Computed values

a-InGaZnO4 cooled at a rate of 270 × 10¹² K/s, Zn atom (bonded to 4 O; 3.80 Å from the defect) at interstitial H (charge +1; as a hydroxyl; nearest metals Ga at 2.4 Å, In at 2.6 Å, In at 2.8 Å, Zn at 2.9 Å and Ga at 3.1 Å) / r2SCAN (remark: not checked against measurements; a learned potential made the glass; without the cell's charged background, about 0.2 eV higher per unit of positive charge; with the core hole its sign may differ) / Zn 1s binding energy shift without final-state effects, relative to the Zn average in the defect-free film: 0.21 eV / initial-state Zn 1s core-level binding energy shift relative to the same atom in the defect-free structure: 0.23 eV